{"compound": "rutile SnO2", "space_group": "P42/mnm", "system": "Ta on Sn's site next to a vacancy of Sn, charge -2, spin 1/2, about C1 symmetry, nucleus: Sn with 6 O at 2.02 to 2.08 Å, 2.07 Å from the atom with the most spin", "method": "r²SCAN on HSE06 geometries", "remark": "the isotropic part lacks core polarization", "isotropic component of the tin-119 hyperfine tensor [MHz]": 256, "A_dip(¹¹⁹Sn) (A∥ = A_iso + 2A_dip) [MHz]": 5.53}